Computed values

With LDA, we obtain for P42/nmc tetragonal Hf0.5Zr0.5O2, Sc on 6.25% of cation sites, compensating O vacancies on 1.56% of O sites (+1% biaxial strain relative to the polar phase's (111) plane, lowest-energy orientation for this phase, one Hf15Zr15Sc2O63 SQS cell) (remark: the same calculation in r2SCAN+rVV10 missed its lab check) an energy above the polar Pca2_1 film of 22.5 meV per formula unit.

Calculations on charge-compensated Al-doped HfO2, space group Pbcn (No. 60), 6.25% cation-site doping, 1.56% of O sites vacant (+1% biaxial strain relative to the polar phase's (111) plane, lowest-energy orientation for this phase, one Hf30Al2O63 SQS cell) with HSE06 on r2SCAN+rVV10 geometries (remark: not checked against measurements) yield an energy above the polar Pca2_1 film of 8.5 meV per formula unit.

With r2SCAN+rVV10, we obtain for non-polar orthorhombic (Pbcn) HfO2 with Sr on 3.12% of the cation sites and compensating vacancies on 1.56% of the O sites (clamped to the polar phase's (001) plane at -2% biaxial strain, in its own lowest orientation, one quasi-random Hf31SrO63 cell) (remark: not checked against measurements) an energy above the polar Pca2_1 film of 46.5 meV per formula unit.

Calculations on Hf0.5Zr0.5O2:Ca (3.12 cat%) in the monoclinic P21/c phase with compensating V_O on 1.56% of sites (0% biaxial strain relative to the polar phase's (001) plane, lowest-energy orientation for this phase, one Zr16Hf15CaO63 SQS cell) with HSE06 on r2SCAN+rVV10 geometries (remark: not checked against measurements) yield an energy above the polar Pca2_1 film of -48.9 meV per formula unit.

Calculations on P42/nmc tetragonal Hf0.5Zr0.5O2 containing 6.25% silicon on the metal sites (0% biaxial strain relative to the polar phase's (111) plane, lowest-energy orientation for this phase, one Hf15Zr15Si2O64 SQS cell) with LDA (remark: the same calculation in r2SCAN+rVV10 missed its lab check; the tetragonal cell is distorted, and is tetragonal only on average) yield an energy above the polar Pca2_1 film of -22.2 meV per formula unit.

With PBEsol, we obtain for Hf0.5Zr0.5O2:La (6.25 cat%) in the monoclinic P21/c phase with compensating V_O on 1.56% of sites (-3% biaxial strain relative to the polar phase's (111) plane, lowest-energy orientation for this phase, one Hf15Zr15La2O63 SQS cell) (remark: not checked against measurements) an energy above the polar Pca2_1 film of 20.9 meV per formula unit.

With LDA, we obtain for polar orthorhombic (Pca21) HfO2 (clamped to the polar phase's (001) plane at +1% biaxial strain, in its own lowest orientation) (remark: not checked against measurements) an energy above the polar Pca2_1 film of -4.2 meV per formula unit.

With PBEsol, we obtain for ZrO2:Sr (3.12 cat%) in the monoclinic P21/c phase with compensating V_O on 1.56% of sites (-1% biaxial strain relative to the polar phase's (001) plane, lowest-energy orientation for this phase, one Zr31SrO63 SQS cell) (remark: not checked against measurements) an energy above the polar Pca2_1 film of -30.3 meV per formula unit.

With LDA, we obtain for HfO2 (Pca2₁) doped with Ti at 6.25% of the cation sublattice (-3% biaxial strain relative to the polar phase's (001) plane, lowest-energy orientation for this phase, one Hf30Ti2O64 SQS cell) (remark: not checked against measurements) an energy above the polar Pca2_1 film of -65.4 meV per formula unit.

With HSE06 on r2SCAN+rVV10 geometries, we obtain for polar orthorhombic (Pca21) ZrO2 with Sc on 6.25% of the cation sites and compensating vacancies on 1.56% of the O sites (clamped to the polar phase's (111) plane at -1% biaxial strain, in its own lowest orientation, one quasi-random Zr30Sc2O63 cell) (remark: not checked against measurements) an energy above the polar Pca2_1 film of -0.7 meV per formula unit.

Calculations on gallium-doped Hf0.5Zr0.5O2 in the polar Pca2_1 phase, Ga on 6.25% of cation sites with compensating V_O on 1.56% of O sites (-1% biaxial strain relative to the polar phase's (111) plane, lowest-energy orientation for this phase, one Hf15Zr15Ga2O63 SQS cell) with PBEsol (remark: not checked against measurements) yield an energy above the polar Pca2_1 film of 0.0 meV per formula unit.

With LDA, we obtain for P42/nmc tetragonal HfO2, Ca on 3.12% of cation sites, compensating O vacancies on 1.56% of O sites (+1% biaxial strain relative to the polar phase's (111) plane, lowest-energy orientation for this phase, one Hf31CaO63 SQS cell) (remark: the same calculation in r2SCAN+rVV10 missed its lab check; the tetragonal cell is distorted, and is tetragonal only on average) an energy above the polar Pca2_1 film of 37.0 meV per formula unit.

Calculations on ZrO2:Al (6.25 cat%) in the monoclinic P21/c phase with compensating V_O on 1.56% of sites (0% biaxial strain relative to the polar phase's (001) plane, lowest-energy orientation for this phase, one Zr30Al2O63 SQS cell) with HSE06 on r2SCAN+rVV10 geometries (remark: not checked against measurements) yield an energy above the polar Pca2_1 film of -43.5 meV per formula unit.

With r2SCAN+rVV10, we obtain for P42/nmc tetragonal ZrO2, Y on 6.25% of cation sites, compensating O vacancies on 1.56% of O sites (-2% biaxial strain relative to the polar phase's (001) plane, lowest-energy orientation for this phase, one Zr30Y2O63 SQS cell) (remark: this method missed its lab check) an energy above the polar Pca2_1 film of -14.3 meV per formula unit.

With PBEsol, we obtain for ZrO2:Gd (6.25 cat%) in the monoclinic P21/c phase with compensating V_O on 1.56% of sites (-2% biaxial strain relative to the polar phase's (001) plane, lowest-energy orientation for this phase, one Zr30Gd2O63 SQS cell) (remark: not checked against measurements) an energy above the polar Pca2_1 film of -22.4 meV per formula unit.

With r2SCAN, we obtain for magnesium-doped Hf0.5Zr0.5O2 in the polar Pca2_1 phase, Mg on 3.12% of cation sites with compensating V_O on 1.56% of O sites (+3% biaxial strain relative to the polar phase's (111) plane, lowest-energy orientation for this phase, one Zr16Hf15MgO63 SQS cell) (remark: not checked against measurements) an energy above the polar Pca2_1 film of 0.0 meV per formula unit.